First-principles data

- gas-phase dissociation Ir(MeCp)(cod) → Ir(cod) + MeCp, cod: 1,5-cyclooctadiene: ωB97M-V//ωB97X-D3(BJ) (remark: not checked against measurements) BDE at 0 K 5.06 eV
- amorphous HfO2 film surface with an areal OH density of 6.7/nm², reaction O-H* + HfCp(NMe2)3 → O-Hf(C5H5)(NMe2)2* + HNMe2 (HfCp(NMe2)3 = (cyclopentadienyl)tris(dimethylamido)hafnium) at a full inhibitor layer of hexafluoroacetylacetone (enol) (bound by Hhfac + OH* → C5HO2F6* + H2O; 2.5 per nm²), 1.19 nm² cell, gas at 10 Pa: transition-state theory on rev-vdW-DF2//r2SCAN+rVV10 (remark: not checked against measurements; from a constrained structure, not a true saddle; one patch of a glass that a learned potential made; the final products' energy is unknown; with estimated vibrations) log10(net TOF / s⁻¹) at 150 °C, without competing reactions -59.2, log10(net TOF / s⁻¹) at 250 °C, without competing reactions -49.2, log10(net TOF / s⁻¹) at 350 °C, without competing reactions -42.5
- vapor-phase SiCl2 insertion into a bond of WF6 producing W(SiCl2F)F5: PBE0-D3(BJ)//ωB97X-D3(BJ) (remark: the same calculation in ωB97M-V missed its lab check on transition metals' reaction enthalpies) ΔH of reaction at 298 K -121.1 kJ/mol
- MoH2Cp2 adsorbed on Si-terminated Mo5Si3(110): rev-vdW-DF2 minimum adsorbate–surface H–Mo distance 1.97 angstrom, longest intra-adsorbate Mo-C bond length 2.36 angstrom, maximum C-C bond length within the adsorbate 1.44 angstrom, d_Mo–H of the adsorbed species 1.80 angstrom